Calculated properties

amorphous SiO2 functionalized with Si-CH3 at 4.1 groups per nm², etch step (*O)3Si(CH3) + HF(g) + H2O(g) → (*O)3SiF + CH4(g) + H2O(g) (HF replacing CH3, with H2O as the proton's relay), at the silicon atom originally bound to oxygen at 1.61, 1.64 and 1.66 Å and to carbon at 1.84 Å, with the 1.84 Å bond being cleaved, 1.45 nm² slab model; rev-vdW-DF2//r2SCAN+rVV10 (remark: r2SCAN+rVV10 missed its lab check on barriers; a lower path may exist; may include the release of crowding strain; one patch of a glass that a learned potential made; one site of one small amorphous model); activation barrier (from the adsorbed state): 2.40 eV; transition-state energy (relative to the separated reactants): 1.44 eV; reverse barrier (from the adsorbed products): 3.45 eV
(2×1)-reconstructed Si(100) surface with each dimer atom capped by a single H, etch step (*Si)2(*SiH)SiCl + HF(g) → (*Si)2SiClF + *SiH2 (HF breaking the Si-Si dimer bond), 1.18 nm² surface cell; HSE06-D3(BJ)//r2SCAN+rVV10 (remark: r2SCAN+rVV10 missed its lab check on barriers); activation barrier (from the adsorbed state): 1.78 eV; transition-state energy (relative to the separated reactants): 1.48 eV; reverse barrier: 2.60 eV
Si0.5Ge0.5(100)-(2×1), with one F on each dimer atom, etch step F2(g) → F (on its neighbour Si and a further Si) + F (on its neighbour Si), with the surface's Si-Si parted (the first reaction of F2 near the Ge-Si dimer bond of (*Si)2(*SiF)GeF), four-coordinate germanium site, initial bond distances 1.74 Å to fluorine and 2.40, 2.41 and 2.46 Å to silicon, 1.22 nm² cell; RPBE//r2SCAN+rVV10 (remark: r2SCAN+rVV10 missed its lab check on barriers; another bond may react more easily; one random arrangement of the alloy; the saddle may be that of another motion); activation barrier (from the adsorbed state): 0.07 eV; transition-state energy (relative to the separated reactants): 0.30 eV; reverse barrier: 5.51 eV; overall barrier (largest rise from any state to a later one): 0.30 eV
pristine TiN(100), reaction Ru(EtCp)(dmpd) → Ru(dmpd)* + EtCp* (Ru(EtCp)(dmpd) = (2,4-dimethylpentadienyl)(ethylcyclopentadienyl)ruthenium) at a full inhibitor layer of butanethiol (bound by BuSH → C4H9S* + ½ H2; 5.6 per nm²), less one molecule per cell,, 1.78 nm² supercell; rev-vdW-DF2//r2SCAN+rVV10 (remark: not checked against measurements; from a constrained structure, not a true saddle; its electronic state is in doubt; the reference layer relaxed to a lower form); activation barrier (from the adsorbed state): 6.72 eV
bare Ru(0001), reaction HfCpCl3 → C5H4Cl3Hf* + H* (by C-H scission; HfCpCl3 = trichloro(cyclopentadienyl)hafnium), 1.01 nm² cell; rev-vdW-DF2//r2SCAN+rVV10 (remark: r2SCAN+rVV10 missed its lab check on barriers; the adsorbed molecule has a nearly broken bond); activation barrier (from the adsorbed state): 1.07 eV
β-Si3N4(0001) with a NH2 coverage of 6.0 nm⁻² and a NH coverage of 6.0 nm⁻², etch step (*N)2(*NH)SiF + H2(g) → (*N)2SiHF···*NH2 (H2 adding across the Si-N back bond (to *NH)), 1.50 nm² surface cell; r2SCAN+rVV10 (remark: this method missed its lab check on barriers); activation barrier (from the adsorbed state): 2.65 eV; transition-state energy (relative to the separated reactants): 2.61 eV; reverse barrier: 0.88 eV